Simulation summary

Q: What does r2SCAN+rVV10 give for Li adatom on freestanding perfect graphene, biaxially stretched by 4% (where it lands) (remark: the spin state depends on the k-mesh)?
A: The m_Hirshfeld(Li) is 0.00 Bohr magnetons and the spin moment of the whole cell (N↑ − N↓) is 0 Bohr magnetons.

Task: estimate the r2SCAN+rVV10 result for isolated Li atom on a suspended pristine GaSe monolayer (where it lands) (remark: the spin state depends on the k-mesh).
Answer: m_Hirshfeld(Li) 0.04 Bohr magnetons and spin moment of the whole cell (N↑ − N↓) 1 Bohr magnetons

Q: What does r2SCAN+rVV10 give for one Li atom on free-standing pristine monolayer 1T-SnS2 (at the transition state for passing through) (remark: the spin state depends on the k-mesh)?
A: The m_Hirshfeld(Li) is 0.01 Bohr magnetons and the spin moment of the whole cell (N↑ − N↓) is 1 Bohr magnetons.

Q: What does r2SCAN+rVV10 give for a single Li atom on unsupported pristine trigonal-prismatic (1H) monolayer MoS2 at 2% equibiaxial tensile strain (where it lands) (remark: the spin state depends on the k-mesh)?
A: The m_Hirshfeld(Li) is 0.00 Bohr magnetons and the spin moment of the whole cell (N↑ − N↓) is 1 Bohr magnetons.

Task: estimate the r2SCAN+rVV10 result for one Li atom on substrate-free monolayer 1H-WS2 with an isolated O_S point defect in the top S sublayer (where it lands from above) (remark: the spin state depends on the k-mesh).
Answer: m_Hirshfeld(Li) 0.00 Bohr magnetons and spin moment of the whole cell (N↑ − N↓) 1 Bohr magnetons